Computed values

* HfZrO4 (space group Pc), N on O's site next to Ti on Hf's site, polar orthorhombic phase, Hf and Zr in alternate (001) planes, charge 0, spin 1/2, on the O site with 2 Hf and 1 Zr at a mean 2.11 Å, about C1 symmetry, nucleus: Zr with 6 O at 2.02 to 2.27 Å and 1 N at 2.29 Å, 2.29 Å from the atom with the most spin: PBEsol on HSE06 geometries (remark: hardly checked against measurements for such a metal; this charge is never the stable one; the isotropic part is numerically unsure by about 3 MHz; the isotropic part lacks core polarization) isotropic ⁹¹Zr hyperfine coupling a 5.26 MHz
* m-zirconium oxide, calcium replacing zirconium neighboring silicon replacing zirconium, charge -1, spin 1/2, about C1 symmetry, nucleus: Zr with 7 O at 2.07 to 2.28 Å, 2.18 Å from the atom with the most spin: PBEsol on HSE06 geometries (remark: this charge is never the stable one; the isotropic part is numerically unsure by about 3 MHz; the isotropic part lacks core polarization) isotropic ⁹¹Zr hyperfine coupling a 4.91 MHz
* zirconium(IV) silicate (space group I4₁/amd), yttrium replacing zirconium, charge +1, spin 1, about C1 symmetry, nucleus: Zr with 8 O at 2.06 to 2.31 Å, 7.08 Å from the atom with the most spin: HSE06 (remark: the isotropic part is numerically unsure by about 3 MHz; the isotropic part lacks core polarization) isotropic ⁹¹Zr hyperfine coupling a 5.91 MHz
* α-quartz silicon(IV) oxide, aluminum replacing silicon neighboring zirconium replacing silicon, charge 0, spin 1/2, about C1 symmetry, nucleus: Zr with 4 O at 1.90 to 2.03 Å, part of the defect, 2.03 Å from the atom with the most spin: PBEsol on HSE06 geometries (remark: HSE06, which gave the structure, may spread the hole too far; the isotropic part is numerically unsure by about 3 MHz; the isotropic part lacks core polarization) isotropic ⁹¹Zr hyperfine coupling a 12.0 MHz
* C-type yttrium(III) oxide, fluorine replacing oxygen neighboring zirconium replacing yttrium, charge -1, spin 1/2, on the Y site with 6 O at a mean 2.28 Å, about C1 symmetry, nucleus: Zr with 5 O at 2.07 to 2.44 Å, part of the defect, 3.94 Å from the atom with the most spin: r2SCAN on HSE06 geometries (remark: hardly checked against measurements for such a metal; the isotropic part is numerically unsure by about 3 MHz; the isotropic part lacks core polarization; in a test radical the isotropic part was over 25% off the all-electron value) isotropic ⁹¹Zr hyperfine coupling a -0.47 MHz